Relaxed structures from a DFT study of interstitial Pt at the 30° Shockley partial in Si (Fd-3m)

They can include metastable forms and reference structures, such as a clean host or a free molecule. Learned potentials proposed many of the starting structures, and made any amorphous part.

The defect in the perfect supercell (PtSi576), relaxed in r2SCAN:
577
Lattice="20.0042 -18.8602 0 20.0042 18.8602 0 0 0 15.3993" pbc="T T T"
Si 20.011 -16.494 0
Si 22.232 -15.712 0
Si 15.559 -13.356 0
Si 22.229 -13.356 0
Si 17.782 -12.571 0
Si 24.45 -12.573 0
Si 11.113 -10.213 0
Si 17.781 -10.214 0
Si 24.448 -10.216 0
Si 13.336 -9.429 0
Si 20.004 -9.43 0
Si 26.67 -9.432 0
Si 13.336 -7.072 0
Si 20.002 -7.073 0
Si 26.656 -7.073 0.007
Si 8.892 -6.285 0
Si 15.558 -6.287 0
Si 22.224 -6.287 0
Si 28.871 -6.276 0.03
Si 8.893 -3.928 -0.001
Si 15.559 -3.93 -0.001
Si 22.225 -3.929 -0.001
Si 28.871 -3.918 0.008
Si 4.449 -3.144 -0.001
Si 11.115 -3.143 -0.001
Si 17.782 -3.145 -0.001
Si 4.446 -0.787 -0.001
Si 11.115 -0.786 -0.001
Si 17.782 -0.788 -0.001
Si 24.448 -0.786 -0.001
Si 31.1 -0.766 0.008
Si 0.011 0.011 0.001
Si 6.668 -0.002 0
Si 13.337 -0.001 -0.001
Si 20.005 -0.002 -0.001
Si 26.67 0.002 0
Si 33.323 0.02 0.03
Si 6.666 2.354 0
Si 13.337 2.356 -0.001
Si 20.005 2.355 0
Si 26.672 2.359 -0.001
Si 33.336 2.374 0.007
Si 8.889 3.136 0
Si 15.561 3.139 -0.001
Si 22.227 3.143 -0.001
Si 35.564 3.148 0
Si 8.885 5.491 0
Si 15.561 5.496 0
Si 22.228 5.5 0
Si 28.895 5.503 -0.001
Si 11.107 6.272 0.001
Si 17.784 6.284 0.003
Si 24.45 6.287 0
Si 31.116 6.29 0
Si 17.786 8.641 0.005
Si 24.451 8.644 0
Si 20.008 9.428 0.001
Si 26.673 9.431 -0.001
Si 20.008 11.785 0.005
Si 26.674 11.789 0
Si 22.23 12.573 0.003
Si 22.232 14.93 0
Si 35.667 -3.85 0.065
Si 13.297 11.664 0.065
Si 15.668 12.497 0.056
Si 18.895 -15.714 1.925
Si 18.893 -13.357 1.925
Si 25.56 -13.36 1.925
Si 14.447 -12.57 1.925
Si 21.116 -12.573 1.925
Si 14.448 -10.214 1.925
Si 21.114 -10.216 1.925
Si 27.783 -10.219 1.924
Si 10.002 -9.428 1.924
Si 16.67 -9.429 1.925
Si 23.336 -9.431 1.925
Si 10.003 -7.071 1.925
Si 16.669 -7.072 1.924
Si 23.33 -7.073 1.927
Si 29.989 -7.079 1.944
Si 12.225 -6.286 1.924
Si 18.891 -6.287 1.924
Si 25.549 -6.286 1.931
Si 32.212 -6.313 1.95
Si 5.561 -3.929 1.924
Si 12.226 -3.929 1.924
Si 18.892 -3.93 1.924
Si 25.55 -3.928 1.928
Si 32.248 -3.942 1.886
Si 7.782 -3.143 1.924
Si 14.448 -3.144 1.924
Si 21.114 -3.144 1.924
Si 27.768 -3.139 1.933
Si 34.471 -3.118 1.95
Si 1.117 -0.783 1.926
Si 7.781 -0.786 1.924
Si 14.448 -0.787 1.924
Si 21.115 -0.787 1.924
Si 27.777 -0.781 1.928
Si 34.452 -0.766 1.944
Si 3.338 0.002 1.926
Si 10.003 -0.002 1.925
Si 16.671 -0.003 1.924
Si 23.337 0 1.924
Si 29.997 0.014 1.933
Si 36.681 0.003 1.924
Si 3.336 2.359 1.925
Si 10.002 2.355 1.925
Si 16.672 2.354 1.924
Si 23.338 2.357 1.924
Si 30.002 2.369 1.928
Si 36.677 2.36 1.924
Si 5.558 3.143 1.925
Si 12.225 3.139 1.925
Si 18.894 3.14 1.925
Si 25.56 3.145 1.924
Si 32.225 3.155 1.931
Si 12.225 5.495 1.926
Si 18.895 5.497 1.927
Si 25.561 5.502 1.924
Si 32.227 5.51 1.927
Si 7.779 6.284 1.925
Si 14.451 6.271 1.93
Si 21.117 6.285 1.925
Si 27.783 6.289 1.924
Si 14.455 8.625 1.927
Si 21.119 8.642 1.926
Si 27.784 8.646 1.924
Si 10.003 9.424 1.924
Si 16.676 9.418 1.938
Si 23.341 9.43 1.925
Si 23.343 11.787 1.927
Si 18.907 12.573 1.938
Si 25.564 12.574 1.925
Si 18.914 14.931 1.927
Si 21.132 15.719 1.93
Si 16.69 11.774 2.003
Si 20.006 -16.501 3.85
Si 22.228 -15.716 3.85
Si 15.559 -13.358 3.849
Si 22.227 -13.359 3.85
Si 17.781 -12.572 3.85
Si 24.449 -12.574 3.85
Si 11.113 -10.211 3.85
Si 17.781 -10.215 3.85
Si 24.449 -10.217 3.849
Si 13.336 -9.428 3.849
Si 20.003 -9.43 3.85
Si 26.671 -9.431 3.849
Si 13.336 -7.071 3.849
Si 8.892 -6.285 3.85
Si 15.558 -6.286 3.849
Si 8.894 -3.928 3.849
Si 15.559 -3.929 3.849
Si 28.898 -3.928 3.845
Si 31.128 -3.151 3.82
Si 11.116 -3.144 3.849
Si 17.781 -3.145 3.848
Si 11.115 -0.787 3.85
Si 17.782 -0.788 3.848
Si 31.118 -0.789 3.845
Si 6.671 0.001 3.85
Si 13.337 -0.002 3.85
Si 20.004 -0.001 3.849
Si 6.67 2.358 3.85
Si 13.337 2.354 3.85
Si 20.005 2.356 3.85
Si 8.892 3.142 3.85
Si 22.227 3.143 3.849
Si 35.564 3.145 3.849
Si 8.891 5.499 3.85
Si 22.228 5.5 3.85
Si 24.45 6.287 3.849
Si 24.451 8.645 3.85
Si 13.337 9.423 3.846
Si 26.673 9.432 3.849
Si 26.674 11.789 3.85
Si 17.789 15.72 3.846
Si 20 -7.073 3.85
Si 26.661 -7.074 3.854
Si 22.221 -6.287 3.852
Si 28.881 -6.287 3.862
Si 22.221 -3.93 3.851
Si 35.568 -3.919 3.867
Si 4.455 -3.142 3.851
Si 24.442 -3.142 3.852
Si 4.449 -0.785 3.85
Si 24.446 -0.785 3.85
Si 37.789 -0.783 3.85
Si 0.003 0.002 3.85
Si 26.668 0.003 3.852
Si 33.335 0.014 3.862
Si 26.67 2.361 3.85
Si 33.337 2.369 3.854
Si 15.562 3.134 3.851
Si 28.891 3.151 3.852
Si 15.564 5.489 3.853
Si 28.893 5.507 3.851
Si 11.114 6.283 3.85
Si 17.786 6.277 3.855
Si 31.116 6.293 3.851
Si 11.113 8.641 3.85
Si 17.789 8.632 3.858
Si 20.009 9.427 3.852
Si 13.328 11.78 3.867
Si 20.018 11.785 3.858
Si 15.546 12.583 3.886
Si 22.238 12.573 3.855
Si 22.24 14.931 3.853
Si 18.893 -15.716 5.774
Si 18.892 -13.358 5.774
Si 25.561 -13.359 5.774
Si 14.447 -12.571 5.774
Si 21.115 -12.573 5.774
Si 14.447 -10.215 5.774
Si 21.114 -10.216 5.774
Si 27.783 -10.217 5.774
Si 10.002 -9.426 5.774
Si 16.669 -9.429 5.774
Si 23.337 -9.431 5.774
Si 10.004 -7.07 5.774
Si 16.667 -7.073 5.774
Si 23.332 -7.073 5.776
Si 30.001 -7.073 5.781
Si 12.226 -6.286 5.774
Si 18.889 -6.288 5.774
Si 25.552 -6.287 5.777
Si 32.224 -6.287 5.781
Si 5.565 -3.929 5.775
Si 12.227 -3.929 5.774
Si 18.889 -3.931 5.774
Si 25.56 -3.929 5.772
Si 32.228 -3.928 5.756
Si 7.786 -3.142 5.775
Si 14.448 -3.144 5.774
Si 21.11 -3.144 5.774
Si 27.784 -3.143 5.77
Si 34.451 -3.138 5.781
Si 1.115 -0.785 5.775
Si 7.782 -0.785 5.775
Si 14.449 -0.788 5.774
Si 21.114 -0.787 5.774
Si 27.783 -0.785 5.774
Si 34.45 -0.78 5.781
Si 3.337 0.001 5.775
Si 10.004 0 5.774
Si 16.672 -0.005 5.774
Si 23.335 0.001 5.774
Si 30.006 -0.001 5.77
Si 36.675 0.002 5.775
Si 3.335 2.358 5.774
Si 10.004 2.357 5.774
Si 16.674 2.35 5.775
Si 23.337 2.358 5.774
Si 30.006 2.359 5.772
Si 36.675 2.36 5.774
Si 5.558 3.144 5.774
Si 12.226 3.141 5.774
Si 18.895 3.139 5.777
Si 25.559 3.146 5.774
Si 32.226 3.152 5.777
Si 12.226 5.498 5.775
Si 18.896 5.496 5.779
Si 25.561 5.503 5.774
Si 32.227 5.508 5.776
Si 7.779 6.286 5.774
Si 14.45 6.28 5.774
Si 21.118 6.285 5.776
Si 27.782 6.292 5.774
Si 14.451 8.637 5.769
Si 21.119 8.642 5.776
Si 27.784 8.648 5.774
Si 10.001 9.429 5.775
Si 16.672 9.427 5.777
Si 23.341 9.43 5.776
Si 16.673 11.786 5.795
Si 23.345 11.787 5.779
Si 18.897 12.573 5.777
Si 25.566 12.574 5.777
Si 18.901 14.931 5.769
Si 21.123 15.718 5.774
Si 20.005 -16.502 7.699
Si 22.228 -15.716 7.699
Si 15.558 -13.357 7.699
Si 22.227 -13.359 7.699
Si 17.781 -12.572 7.699
Si 24.449 -12.574 7.699
Si 11.113 -10.21 7.699
Si 17.78 -10.215 7.699
Si 24.448 -10.217 7.699
Si 13.336 -9.428 7.699
Si 20.002 -9.43 7.699
Si 26.67 -9.431 7.699
Si 13.336 -7.072 7.699
Si 19.999 -7.073 7.699
Si 26.666 -7.073 7.7
Si 8.895 -6.285 7.7
Si 15.558 -6.287 7.7
Si 22.219 -6.287 7.699
Si 28.888 -6.287 7.704
Si 8.896 -3.928 7.699
Si 15.558 -3.93 7.699
Si 22.222 -3.93 7.697
Si 28.892 -3.929 7.696
Si 35.569 -3.929 7.693
Si 4.453 -3.142 7.697
Si 11.117 -3.143 7.699
Si 17.781 -3.146 7.699
Si 24.444 -3.143 7.694
Si 31.116 -3.142 7.679
Si 4.448 -0.785 7.699
Si 11.116 -0.786 7.699
Si 17.782 -0.79 7.699
Si 24.447 -0.785 7.697
Si 31.116 -0.783 7.696
Si 37.788 -0.785 7.698
Si 0.002 0.001 7.699
Si 6.67 0.001 7.699
Si 13.338 -0.001 7.699
Si 20.004 -0.004 7.699
Si 26.669 0.002 7.697
Si 33.338 0.007 7.704
Si 6.669 2.358 7.699
Si 13.338 2.356 7.699
Si 20.007 2.352 7.699
Si 26.671 2.36 7.697
Si 33.338 2.364 7.7
Si 8.892 3.143 7.699
Si 15.562 3.137 7.697
Si 22.228 3.142 7.699
Si 28.892 3.149 7.694
Si 35.562 3.146 7.699
Si 8.891 5.5 7.699
Si 15.563 5.493 7.696
Si 22.23 5.499 7.699
Si 28.894 5.506 7.697
Si 11.114 6.285 7.699
Si 17.783 6.286 7.702
Si 24.451 6.287 7.699
Si 31.115 6.294 7.699
Si 11.114 8.642 7.698
Si 17.783 8.645 7.703
Si 24.453 8.644 7.699
Si 13.338 9.424 7.692
Si 20.006 9.429 7.699
Si 26.675 9.432 7.699
Si 13.338 11.782 7.693
Si 20.004 11.787 7.703
Si 26.678 11.789 7.7
Si 15.56 12.573 7.717
Si 22.229 12.574 7.702
Si 22.236 14.931 7.696
Si 17.788 15.718 7.692
Si 18.893 -15.715 9.624
Si 18.892 -13.358 9.624
Si 25.561 -13.36 9.624
Si 14.447 -12.57 9.623
Si 21.115 -12.573 9.624
Si 14.447 -10.213 9.624
Si 21.113 -10.216 9.624
Si 27.781 -10.218 9.623
Si 10.002 -9.427 9.625
Si 16.67 -9.429 9.624
Si 23.335 -9.431 9.623
Si 10.003 -7.071 9.625
Si 16.669 -7.072 9.624
Si 23.329 -7.074 9.622
Si 30 -7.075 9.627
Si 12.226 -6.286 9.625
Si 18.891 -6.287 9.625
Si 25.549 -6.287 9.62
Si 32.225 -6.297 9.606
Si 5.564 -3.929 9.622
Si 12.226 -3.929 9.624
Si 18.892 -3.931 9.624
Si 25.551 -3.929 9.618
Si 32.243 -3.939 9.587
Si 7.785 -3.142 9.623
Si 14.448 -3.144 9.624
Si 21.114 -3.144 9.623
Si 27.77 -3.14 9.615
Si 34.46 -3.136 9.607
Si 1.113 -0.784 9.624
Si 7.782 -0.785 9.624
Si 14.448 -0.788 9.624
Si 21.115 -0.787 9.624
Si 27.779 -0.782 9.621
Si 34.452 -0.778 9.627
Si 3.336 0.001 9.624
Si 10.004 -0.001 9.624
Si 16.672 -0.005 9.623
Si 23.337 0 9.623
Si 29.999 0.012 9.615
Si 36.676 0.004 9.623
Si 3.335 2.358 9.624
Si 10.003 2.356 9.624
Si 16.673 2.351 9.622
Si 23.339 2.357 9.624
Si 30.003 2.368 9.618
Si 36.675 2.361 9.623
Si 5.558 3.143 9.624
Si 12.226 3.142 9.624
Si 18.895 3.138 9.623
Si 25.561 3.144 9.623
Si 32.225 3.155 9.62
Si 12.225 5.499 9.624
Si 18.897 5.494 9.622
Si 25.561 5.502 9.624
Si 32.227 5.51 9.622
Si 7.779 6.285 9.624
Si 14.451 6.276 9.619
Si 21.118 6.284 9.623
Si 27.784 6.289 9.623
Si 14.453 8.631 9.612
Si 21.121 8.641 9.621
Si 27.785 8.646 9.624
Si 10 9.428 9.623
Si 16.671 9.433 9.628
Si 23.342 9.43 9.623
Si 23.347 11.787 9.622
Si 18.89 12.573 9.628
Si 25.567 12.574 9.623
Si 18.908 14.931 9.611
Si 21.127 15.718 9.619
Si 16.66 11.795 9.654
Si 20.006 -16.499 11.549
Si 22.228 -15.716 11.549
Si 15.559 -13.355 11.548
Si 22.226 -13.359 11.549
Si 17.782 -12.571 11.549
Si 24.448 -12.574 11.548
Si 11.113 -10.213 11.549
Si 17.781 -10.214 11.549
Si 24.446 -10.217 11.548
Si 13.336 -9.429 11.549
Si 20.004 -9.429 11.549
Si 26.668 -9.433 11.547
Si 13.336 -7.072 11.549
Si 20.002 -7.073 11.549
Si 26.657 -7.075 11.543
Si 8.892 -6.285 11.55
Si 15.558 -6.287 11.549
Si 22.224 -6.287 11.549
Si 28.876 -6.287 11.547
Si 8.893 -3.929 11.549
Si 15.559 -3.93 11.549
Si 22.224 -3.93 11.548
Si 28.882 -3.928 11.535
Si 35.581 -3.903 11.524
Si 4.455 -3.142 11.546
Si 11.115 -3.144 11.549
Si 17.782 -3.145 11.549
Si 24.446 -3.143 11.547
Si 31.098 -3.129 11.469
Si 4.448 -0.785 11.548
Si 11.114 -0.787 11.549
Si 17.782 -0.788 11.549
Si 24.448 -0.786 11.548
Si 31.113 -0.773 11.535
Si 37.786 -0.78 11.549
Si 0.001 0.004 11.55
Si 6.67 0 11.549
Si 13.337 -0.002 11.549
Si 20.005 -0.001 11.549
Si 26.67 0.002 11.547
Si 33.334 0.019 11.547
Si 6.669 2.357 11.549
Si 13.337 2.354 11.548
Si 20.005 2.356 11.549
Si 26.671 2.359 11.548
Si 33.337 2.373 11.543
Si 8.891 3.141 11.549
Si 15.562 3.134 11.546
Si 22.227 3.143 11.549
Si 28.893 3.147 11.547
Si 35.564 3.149 11.547
Si 8.889 5.498 11.549
Si 15.564 5.489 11.543
Si 22.228 5.5 11.549
Si 28.894 5.504 11.548
Si 11.111 6.284 11.55
Si 17.787 6.276 11.545
Si 24.45 6.287 11.549
Si 31.117 6.291 11.549
Si 11.108 8.642 11.549
Si 17.792 8.631 11.54
Si 24.451 8.644 11.549
Si 13.337 9.411 11.529
Si 20.011 9.425 11.545
Si 26.673 9.431 11.549
Si 13.318 11.763 11.524
Si 20.021 11.783 11.54
Si 26.674 11.788 11.549
Si 22.239 12.573 11.545
Si 22.24 14.931 11.543
Si 17.8 15.723 11.529
Si 15.541 12.587 11.587
Si 32.127 -6.364 13.409
Si 32.12 -3.851 13.416
Si 34.492 -3.02 13.409
Si 14.466 8.624 13.443
Si 18.918 14.921 13.443
Si 18.899 -15.707 13.474
Si 18.896 -13.352 13.474
Si 25.557 -13.364 13.474
Si 14.447 -12.572 13.474
Si 21.118 -12.57 13.474
Si 14.447 -10.215 13.474
Si 21.116 -10.213 13.474
Si 27.773 -10.227 13.473
Si 10.002 -9.428 13.474
Si 16.67 -9.429 13.474
Si 23.338 -9.429 13.474
Si 10.003 -7.071 13.474
Si 16.669 -7.072 13.474
Si 23.335 -7.072 13.474
Si 29.929 -7.086 13.497
Si 12.225 -6.286 13.474
Si 18.891 -6.287 13.474
Si 25.557 -6.286 13.474
Si 5.561 -3.929 13.473
Si 12.226 -3.929 13.474
Si 18.892 -3.93 13.474
Si 25.558 -3.928 13.47
Si 7.782 -3.143 13.474
Si 14.448 -3.144 13.474
Si 21.114 -3.144 13.473
Si 27.78 -3.14 13.468
Si 1.114 -0.784 13.473
Si 7.781 -0.786 13.474
Si 14.448 -0.787 13.474
Si 21.115 -0.787 13.474
Si 27.78 -0.783 13.472
Si 34.439 -0.708 13.497
Si 3.336 0 13.473
Si 10.003 -0.002 13.474
Si 16.671 -0.003 13.474
Si 23.337 0 13.473
Si 30.003 0.003 13.468
Si 36.681 0.018 13.477
Si 3.334 2.357 13.473
Si 10.002 2.355 13.473
Si 16.672 2.354 13.473
Si 23.338 2.357 13.474
Si 30.005 2.361 13.471
Si 36.681 2.372 13.473
Si 5.556 3.14 13.474
Si 12.225 3.14 13.473
Si 18.894 3.141 13.475
Si 25.561 3.144 13.473
Si 32.227 3.148 13.474
Si 12.224 5.497 13.473
Si 18.895 5.499 13.475
Si 25.561 5.502 13.474
Si 32.228 5.505 13.474
Si 7.774 6.278 13.474
Si 14.453 6.271 13.467
Si 21.117 6.285 13.474
Si 27.783 6.289 13.473
Si 21.118 8.643 13.473
Si 27.784 8.646 13.474
Si 9.988 9.418 13.477
Si 16.689 9.411 13.465
Si 23.34 9.43 13.474
Si 16.706 11.762 13.479
Si 23.341 11.787 13.475
Si 18.917 12.563 13.465
Si 25.563 12.574 13.475
Si 21.132 15.717 13.467
Pt 33.892 -5.105 14.443
Si 24.448 -3.143 15.397
Si 31.082 -3.118 15.394
Si 37.801 -0.774 15.396
Si 28.894 3.146 15.397
Si 11.107 8.626 15.396
Si 13.35 9.351 15.375
Si 17.861 15.731 15.376
